Computed values

Compound & Space group & Method & Result \\
\hline
C$_{13}$H$_{16}$N$_2$O$_3$ & P$\bar{1}$ & r2SCAN+rVV10 & elastic constant (C44) 8.3 GPa; elastic constant (C55) 12.3 GPa; elastic constant (C66) 5.6 GPa; elastic constant (C14) 3.4 GPa; elastic constant (C15) -0.2 GPa; elastic constant (C16) -2.3 GPa \\
Ca4Pt2Zn3 & C2/m & r²SCAN & elastic constant (C11) 70.8 GPa; elastic constant (C12) 38.8 GPa; elastic constant (C13) 26.6 GPa; elastic constant (C22) 88.4 GPa; elastic constant (C23) 35.2 GPa; elastic constant (C33) 64.1 GPa \\
Bi$_5$Sn$_2$Ba$_4$ & P2/m & r2SCAN+rVV10 & elastic constant (C46) 2.2 GPa \\
Ti$_3$Zn$_2$MgO$_8$ & C2/m & r2SCAN+U & elastic constant (C44) 63.5 GPa; elastic constant (C55) 64.7 GPa; elastic constant (C66) 73.4 GPa; elastic constant (C15) -10.1 GPa; elastic constant (C25) 20.6 GPa; elastic constant (C35) -4.0 GPa \\
Ti$_4$BaO$_6$ & Pmm2 & r2SCAN+U & elastic constant (C11) 356 GPa; elastic constant (C12) 92.5 GPa; elastic constant (C13) 93.4 GPa; elastic constant (C22) 299 GPa; elastic constant (C23) 99.6 GPa; elastic constant (C33) 346 GPa \\
TaHoCa$_2$O$_6$ & P2$_1$/c & r²SCAN & elastic constant (C11) 255 GPa; elastic constant (C12) 120 GPa; elastic constant (C13) 85.6 GPa; elastic constant (C22) 297 GPa; elastic constant (C23) 84.8 GPa; elastic constant (C33) 282 GPa \\
BaFeB & P4/nmm & r2SCAN+rVV10 & elastic constant (C11) 119 GPa; elastic constant (C12) -6.9 GPa; elastic constant (C13) 16.2 GPa; elastic constant (C33) 59.3 GPa; elastic constant (C44) 2.8 GPa; elastic constant (C66) 50.5 GPa \\
YMnZn11 & C2/m & r²SCAN & elastic constant (C46) -1.7 GPa \\